First-principles data

Q: What does PBEsol give for Ba4SrCa3Bi4 in I-42m?
A: The longitudinal sound velocity vl (polycrystalline) is 2.601 km s⁻¹, the aggregate shear-wave velocity VS is 1.279 km s⁻¹ and the θD from elastic constants is 126.6 K.

Task: estimate the r2SCAN result for a BaAg2VS4(0 1 0) slab in I222 (d_slab = 10.5 Å).
Answer: workfunction 4.99 eV